First-principles data

an O vacancy near the interface of amorphous SiO2 on single-layer MoS2 (2-coordinated site (all Si) in amorphous SiO2, 6.1 Å away from interface 1) was studied in TASK (remark: one site in one model; one charge is only metastable; the same calculation in HSE06 missed its lab check), where its ε(+1/0) − E_VBM (monolayer MoS2) equals -0.08 eV.
Within r²SCAN ΔSCF, an In atom (neighbours O at 2.09, 2.13, 2.14 and 2.19 Å; H at 1.95 Å; nearest metal In at 3.15 Å; 1.95 Å from the defect) at an O vacancy holding two H (charge +2; as one H on metal and a hydroxyl; the missing O was bonded to 3 In and 1 Zn; nearest metals In at 2.1 Å, In at 2.3 Å, Zn at 2.3 Å, In at 2.6 Å and Ga at 3.3 Å) in non-crystalline In–Ga–Zn oxide with [In]:[Ga]:[Zn] = 4:1:1 (remark: not checked against measurements; a learned potential made the glass; without the cell's charged background, about 0.2 eV higher per unit of positive charge) is found to have a XPS chemical shift ΔE_b of the In 3d level relative to its mean in the defect-free film of 0.39 eV.
Within r²SCAN+rVV10, the K_{Cd} defect in wurtzite CdSe [P63mc, no. 186] is found to have a d_min(K–Se), q = 0 of 2.97 Å and a K off-site displacement, q = 0 of 0.60 Å.
Within r2SCAN, the P_{N} defect in monoclinic Al7BN8 [Cm, no. 8] (ordered alloy, lattice site 2a, coordination shell B ×1, Al ×3 at avg. 1.83 Å) is found to have a d_min(P–B), q = 0 of 1.93 Å and a P off-site displacement, q = 0 of 0.04 Å.
Ir impurity in hexagonal B2Hf [P6/mmm, no. 191] (chemical potentials bounded by the elemental phases or spontaneous vacancy formation, competing compounds not considered) was studied in RPBE on r²SCAN geometries (remark: the same calculation in r2SCAN missed its lab check; may not be converged with the cell's size; this route is in doubt), where its equilibrium activation energy Q for diffusion via Hf vacancies in the Hf-rich limit, measured from its lowest-energy site equals 10.67 eV and its activation energy for Hf-vacancy-mediated diffusion at equilibrium under B-rich conditions, referenced to the most stable site equals 5.66 eV.
Within rev-vdW-DF2//r²SCAN+rVV10, the reaction OH* + MeOH → OMe* + H2O (surface group's replacement) on amorphous InGaZnO4 with 6.9 OH per nm² (1.16 nm² cell) (remark: not checked against measurements; one patch of a glass that a learned potential made; the barrier may be largely the molecule's release from another site) is found to have a barrier height ΔE‡ referenced to the adsorbed reactant state of 0.66 eV, a ΔE‡ relative to separated reactants of -0.23 eV, an activation barrier for the reverse reaction, starting from the adsorbed products of 0.40 eV and a maximum rise in energy from any state to a later one on the full reaction and desorption profile of 0.96 eV.
C on O's site next to Ti on Hf's site in monoclinic HfO2 [P21/c] (charge +1, spin 1/2, on the O site with 3 Hf at a mean 2.08 Å, about C1 symmetry, nucleus: Hf with 7 O at 2.02 to 2.34 Å, 3.12 Å from the atom with the most spin) was studied in DD-PBE0 on HSE06 geometries (remark: this charge is never the stable one), where its spin density integrated over the atom's Voronoi cell equals 0.015 electrons.
A surface Zr atom (bonded to 6 O and H; 1.3 Å below the adsorbate-free surface's top heavy atom) beside intact adsorbed SiH2I2 on hydroxylated monoclinic ZrO2(-111), with 4.5 bridging OH per nm² (coverage 0.75 per nm²) was studied in r²SCAN ΔSCF on r²SCAN+rVV10 geometries (remark: its lab check passed, but had no case like this; at best metastable, as a reacted form is lower; a bond of the surface opens; less sure for a transition metal in a compound), where its Zr 3d5/2 binding energy shift relative to the substrate peak equals 0.16 eV, its Zr 3d5/2 CLS in the initial-state approximation, relative to the substrate peak equals 0.26 eV and its Zr 3d5/2 XPS shift due to final-state effects, measured from the substrate's own peak equals -0.10 eV.
the second transition state (TS2) in the mechanism by which HCl cleaves the In–N bond of In(OH)2(H2O)-NH2 (a cluster representing InN) in water (3 further explicit waters, etchant at 1 mol/L, its parts already together, a path on which the metal first binds the new group; at this point: In-N breaks) was studied in B3LYP-D4/C-PCM, where its magnitude of the imaginary wavenumber equals 111 cm^-1.
one adsorbed Mg atom on an Fe(100) substrate was studied in RPBE, where its energy change for site exchange with a surface atom equals 0.002 eV.
the gas-phase proton-transfer reaction WCl6 + CH3CH2OH → W(CH3CH2O)Cl5 + HCl was studied in CCSD(T)//ωB97X-D3(BJ) (remark: the same calculation in ωB97M-V missed its lab check on transition metals' reaction enthalpies), where its ΔH_rxn at 298 K equals -74.5 kJ mol⁻¹.
Al on Si's site next to Be on Si's site in 4H-SiC [P63mc] (4H polytype, charge 0, spin 1/2, on the hexagonal site of Si and the quasi-cubic site of Si, about Cs symmetry, nucleus: C with 1 Be at 1.74 Å, 2 Si at 1.85 Å and 1 Al at 2.08 Å, 3.05 Å from the atom with the most spin) was studied in HSE06 (remark: the ground state is unsure; may be spin-contaminated; rough, as it's sensitive to the k-mesh), where its smallest-magnitude principal value of the ¹³C hyperfine tensor equals 18.0 MHz, its middle principal component of the carbon-13 HFC tensor (ordered by magnitude) equals 19.8 MHz, its ¹³C hyperfine principal value A_zz (largest in magnitude) equals -55.6 MHz and its core contribution to A_iso(¹³C) equals 22.0 MHz.
Within LAK on r²SCAN geometries, cubic SrTiO3 (Pm-3m) with Hf on 6.25% of the Ti sites (1.0×10²¹ cm⁻³) (periodic array of neutral dopants, at the undoped r2SCAN lattice, no spin-orbit coupling) (remark: not checked against measurements; forms that distort the whole host were lower) is found to have a number of delocalized host-band carriers per dopant atom of 0.00.
Within rev-vdW-DF2//r²SCAN+rVV10, the reaction NH3(g) → N(surface) + 3/2 H2(g) on TiSi2(C54)(001), rearranged from the bare surface, at 15.3 adsorbed N per nm² (lateral cell area of 1.57 nm²) (remark: not checked against measurements; a rebuilt layer, which a real surface needn't reach) is found to have an avg. reaction energy, zero to current coverage of -0.68 eV.
Within r2SCAN, an H atom (neighbours In at 1.83 Å (which has 4 O), In at 2.13 Å (5 O), In at 2.39 Å (4 O); nearest O at 2.76 and 2.79 Å) at an O vacancy holding one H (charge +1; as H on metal; the missing O was bonded to 4 In; nearest metals In at 2.0 Å, In at 2.3 Å, In at 2.4 Å, In at 2.8 Å and In at 4.0 Å) in amorphous In2O3 (remark: such values missed their lab check, which had only other elements; a learned potential made the glass) is found to have a ²H quadrupole coupling C_Q (eQV_zz/h) of 0.040 MHz and an EFG asymmetry parameter η of 0.50.
Within PBEsol on HSE06 geometries, the Al_{Hf}-F_{O} complex in HfO4Zr [Pc, no. 7] (polar orthorhombic phase, Hf and Zr in alternate (001) planes, charge -1, spin 1/2, on the O site with 2 Hf and 1 Zr at a mean 2.11 Å, about C1 symmetry, nucleus: Zr with 7 O at 2.04 to 2.30 Å, 3.55 Å from the atom with the most spin) (remark: hardly checked against measurements for such a metal; the orbital term is left out, and may be large; the isotropic part lacks core polarization) is found to have a ⁹¹Zr anisotropic hyperfine coupling constant b (A∥ = a + 2b) of 0.58 MHz.
An O atom (bonded to 3 In and 1 Zn at 2.10 to 2.28 Å) in amorphous indium-zinc oxide (2:1 In:Zn) (quenched, defect-free, sample ID 5) was studied in LAK on r²SCAN geometries (remark: such values missed their lab check; a learned potential made the glass; the sign means little, as η is near 1), where its oxygen-17 quadrupolar coupling C_Q equals 2.02 MHz.
The band of the antisymmetric C-H stretch of CH3 bonded to N (the higher in wavenumber of 2 such; one mode per cell) at the reacting site after the step SiMe3(NMe2) → SiMe3* + NMe2* on adsorbate-free α-quartz SiO2(0001) closed by ≡Si-O-Si≡ bridges (lateral cell size 1.4 nm²) was studied in rev-vdW-DF2 (remark: the product may have lower forms), where its average interatomic distance in the bonds that stretch equals 1.097 Å.
Within PBEsol, interface diffusion of P along the Ir(111)‖3C-SiC(111) coincidence interface (Si-terminated 3C-SiC) (lattices matched 4:3 by surface cells, in-plane rotation 30°, SiC lattice strained to fit by 1.9% and 1.9%) (remark: the same calculation in r2SCAN missed its lab check; an idealized interface) is found to have an activation enthalpy of diffusion in the [-101] direction, including any defect formation enthalpy of 3.06 eV, an activation enthalpy of diffusion in the [1-21] direction, including any defect formation enthalpy of 3.06 eV, an activation energy difference relative to bulk diffusion, along the easiest direction of 0.48 eV and an activation enthalpy of s·δ·D_gb relative to volume diffusion, lowest-energy direction of -0.67 eV.
an α-In2Se3-type Al2Se2Te monolayer ordered Se-Al-Se-Al-Te upward (top-tetrahedral reversed form strained to the lattice of the bottom-tetrahedral polar form) was studied in HSE06 on r²SCAN+rVV10 geometries (remark: not checked against measurements), where its total-energy difference E − E(polar) equals 83.20 meV per 5-atom cell and its step in the planar-averaged electrostatic potential, upper vacuum minus lower equals 1.941 V.
Within LAK on r²SCAN geometries, an O atom (bonded to 1 In and 2 Zn at 1.93 to 2.03 Å) in amorphous In-Zn oxide (In:Zn = 1:3) (defect-free, quenched sample 5) (remark: such values missed their lab check; a learned potential made the glass; the sign means little, as η is near 1) is found to have an oxygen-17 quadrupolar coupling C_Q of -4.70 MHz.
Within r2SCAN, C on Si's site in β-Si3N4 [P63/m] (net spin 1 μB at charge +1 and 0 μB at charge 0) (remark: one charge would lose its carrier to a band; from an extrapolated curve; such values missed their lab check) is found to have a Franck–Condon shift d_FC in charge state +1, from the geometry of charge state 0 of 1.05 eV.
A C atom (in C6H14N; bonded to H, N and 2 C; one of 2 alike) of the adsorbed product of the step SiH3(NiPr2) → SiH3* + NiPr2* on clean Al(111) surface (surface coverage 0.91 nm⁻²) was studied in r²SCAN on r²SCAN+rVV10 geometries (remark: the product may have lower forms), where its Bader atomic charge q(C) in the electronic ground state equals 0.41 e, its C Bader charge (core-hole state, incl. hole charge) equals -0.69 e, its Bader electron gain ΔN of the adsorbate in response to core ionization (overestimates the transferred charge) equals 0.42 and its spread of the C 1s initial-state shifts across like atoms (highest minus lowest) equals 0.17 eV.
Within r²SCAN+rVV10, the band of the antisymmetric N-C stretch of CH3 bonded to N (mixed with the rock of CH3 bonded to N; the higher in wavenumber of 2 such; 2 modes per cell) at the reacting site after the step Hf(NMe2)4 → Hf(NMe2)3* + NMe2* on clean GaN(10-10) slab (lateral cell size 1.0 nm²) (remark: the product may have lower forms) is found to have a harmonic vibrational frequency (intensity-weighted average) of 1141 cm^-1.